Calculated properties

DFT-PBE run on CsTl₄FeO₄ [I-4] finished: calculated density = 6.01 g/cc, decomposition energy (negative if stable) = 82 meV/atom, cohesive energy (E_coh) = 3.46 eV atom⁻¹